Calculated properties

Compound	System	Method	Remark	Result
slab of Si(110) whose top-layer atoms are each capped with one H	etch step (*Si)(*SiH)2SiF + H2O(g) → (*Si)(*SiH)SiF(OH) + *SiH2 (H2O breaking the Si-Si chain bond), supercell cross-section 1.25 nm²	r2SCAN+rVV10	-	Δμ⊥ per cell (initial surface → TS, outward positive) 0.11 e Å; TS Hirshfeld charge (reacting O atom) -0.18 e; TS Hirshfeld charge (reacting H atom) 0.04 e; μ⊥(products adsorbed) − μ⊥(initial surface) per cell, positive toward the vacuum 0.17 e Å
adsorbate-free α-quartz SiO₂(0001) slab capped by siloxane linkages	reaction H2O → OH* + H* (dissociative adsorption), slab area 1.44 nm² per cell	r2SCAN+rVV10	the saddle covers only part of the step	Δμ⊥ per cell (TS minus unreacted surface, positive toward vacuum) 0.28 e Å